r2SCAN+rVV10 predicts that Y5Sb4Te (Immm) has a shortest Y–Sb distance of 3.03 Å and a shortest Y–Te distance of 3.09 Å.
r²SCAN predicts that YPt3Sn (I4mm) has a cell volume per atom of 20.2 Å³/atom.
r2SCAN shifted to the HSE06 gap predicts that SrZrV2O8 (C2/m) has a direct optical absorption onset E_onset at 1 μm⁻¹ of 4.64 eV, a theoretical absorption edge offset above Eg of 0.15 eV, a direct optical absorption onset E_onset at 10 μm⁻¹ of 5.17 eV, an α_dir(589 nm) of 0.00 per μm and a maximum theoretical PV efficiency for a 0.5-micrometer-thick absorber (direct absorption only) of 0.0 %.
r2SCAN+rVV10 predicts that Sr2La4As3N2 (I4/mmm) has a shear modulus G of 33.7 GPa, an elastic modulus (E) of 86.4 GPa, a Poisson ratio of 0.28, a volumetric mass density of 5.55 g cm⁻³, a bulk modulus B of 65.9 GPa and a universal elastic anisotropy index of 0.34.
r2SCAN+rVV10 predicts that Ba11Ta6S26 (P1) has a VB1–VB2 splitting of 0.09 eV.
HSE06 predicts that CsHo(SeO4)2 (P-3) (remark: 4f levels left out) has a theoretical smallest direct band-gap energy Eg,dir of 6.24 eV.
r²SCAN predicts that K2Cr2O7 (C2/c) has an elastic stiffness C46 of -2.5 GPa.
r²SCAN predicts that La3Cu2Al4 (C2/m) has a product of resistivity and electron mean free path along the least favourable axis of 28.1 ×10⁻¹⁶ Ω m².
r2SCAN+SOC predicts that Ni4Rh3Ir (C2/m) has a MAE/V of 11.8 MJ/m³, a magnetic anisotropy ΔE of 0.92 meV per magnetic atom, a μ₀H_a of 36 T, a magnetic hardness parameter of 4.74, an upper limit of the energy product of 131 kJ/m³ and a net spin magnetization of 0.81 T.
r²SCAN gives SrMgAu2Al2 (P-3m1) a shortest Au–Al distance of 2.58 Å, a shortest Mg–Al distance of 2.92 Å and a shortest Sr–Au distance of 3.48 Å.
r²SCAN predicts that Pd3AgGa2 (P4/mmm) has an average Pd Bader charge of -0.45 e, an average Ag Bader charge of 0.07 e and an average Ga Bader charge of 0.64 e.
r²SCAN gives La2Pd3Ga (Fmmm) a shortest Pd–Ga distance of 2.48 Å and a shortest La–Pd distance of 3.16 Å.
r²SCAN gives PdAgZn3 (P21/m) a small-sphere absorption in water over the 400–700 nm range of 27 μm²/μm³ and a small-sphere absorption in water over the 700–1350 nm range of 2.4 μm²/μm³.
r²SCAN predicts that Y3Pd2 (P4/mbm) has a small-sphere absorption in water over the 400–700 nm range of 25 μm²/μm³ and a small-sphere absorption in water over the 700–1350 nm range of 5.5 μm²/μm³.
r²SCAN gives Pd8BiTe2 (C2/m) an interband contribution to ε2 at 3 eV of 12 and an interband contribution to ε2 at 5 eV of 6.0.
r²SCAN predicts that V2CuSn (P4/mmm) has a net spin moment of 0.00 μB/atom.
r²SCAN predicts that Ba5LaPt4 (C2/m) has a DOS at EF of 0.51 per eV per atom.
r²SCAN predicts that Pd8As2P (C2/m) has an average Bader volume per Pd atom of 15.6 Å³, an average Bader volume per As atom of 14.2 Å³ and an average Bader volume per P atom of 12.9 Å³.
r²SCAN predicts that CoNb3S6 (P6322) has a cobalt 3d occupation number per atom of 7.6, a centre of gravity of the occupied Co 3d states with respect to the Fermi energy of -2.39 eV, a niobium 4d occupation number per atom of 4.1, a sulfur 3p occupation number per atom of 4.5 and a centre of gravity of the occupied S 3p states with respect to the Fermi energy of -3.85 eV.
HSE06 predicts that ZnSb2O(PO4)2 (P212121) has a theoretical smallest direct band-gap energy Eg,dir of 5.09 eV, a theoretical band gap with SOC of 5.04 eV and a theoretical smallest direct gap including spin–orbit coupling (SOC) of 5.04 eV.
r²SCAN gives Mn3FeAs2 (Ibam) a DOS at EF of 0.31 per eV per atom.
r²SCAN gives CoPd2Al8 (C2/m) an interband contribution to ε2 at 0.5 eV of 53, an interband contribution to ε2 at 0.75 eV of 44, an interband contribution to ε2 at 1 eV of 28, an interband contribution to ε2 at 1.25 eV of 28, an interband contribution to ε2 at 1.5 eV of 30 and an interband contribution to ε2 at 2 eV of 20.
r2SCAN+rVV10 predicts that Ba3AlS4Br (Pnma) has an electron density-of-states effective mass of 0.76 m₀, an electron effective density of states (Nc) at room temperature of 1.7e+19 per cm³, an energy separation between the two lowest conduction bands of 0.18 eV, an effective hole mass of 1.6 m₀, a DOS effective mass m*_DOS (holes) of 3.4 m₀ and an effective density of states at the valence band edge at room temperature of 1.6e+20 per cm³.
r²SCAN gives Am4Cm6O19 (Cm) a number of electrons in occupied 5f states per curium atom of 6.9, an occupied Cm 5f band center relative to the Fermi level of -1.76 eV, an oxygen 2p occupation number per atom of 4.7 and a centre of gravity of the occupied O 2p states with respect to the Fermi energy of -3.09 eV.
r2SCAN+rVV10 predicts that BaCa2CdBr8 (P2/m) has an E_above_hull of 69 meV per atom, a cohesive energy per atom of 3.63 eV per atom and a volumetric mass density of 3.99 g cm⁻³.
r²SCAN predicts that Sc2Ir5GeB2 (P4/mbm) has a compression modulus of 253 GPa.
r2SCAN+rVV10 shifted to the HSE06 gap predicts that C21H12ClN3O (P-1) has a refractive index at 589 nm for light polarized at 43° to a of 1.70, a refractive index at 589 nm in a direction 33° from the b axis of 1.98 and a refractive index at 47° from [001] at a wavelength of 589 nm of 2.21.
r2SCAN+U predicts that Mn2ScTaO6 (P21/c) has an oxygen 2p occupation number per atom of 5.1 and an occupied O 2p band center relative to the valence band maximum of -3.14 eV.
r²SCAN predicts that tetragonal dimanganese antimonide (P4/nmm) has an average Bader volume per Mn atom of 13.8 Å³ and an average Bader volume per Sb atom of 28.8 Å³.
r²SCAN gives Zr2CoPTe (P63/mmc) an average Zr Bader charge of 1.59 e, an average Co Bader charge of -0.65 e, an average P Bader charge of -1.34 e and an average Te Bader charge of -1.19 e.
r²SCAN gives BaAu2Zn (R-3m) a barium 5p occupation number per atom of 6.0, a centre of gravity of the occupied Ba 5p states with respect to the Fermi energy of -14.12 eV, a gold 5d occupation number per atom of 9.8, a centre of gravity of the occupied Au 5d states with respect to the Fermi energy of -4.81 eV, a zinc 3d occupation number per atom of 10 and a centre of gravity of the occupied Zn 3d states with respect to the Fermi energy of -7.72 eV.
r²SCAN predicts that BaLaCuSi3 (Fmmm) has a shortest Cu–Si distance of 2.29 Å, a shortest La–Si distance of 3.31 Å and a shortest Ba–Si distance of 3.38 Å.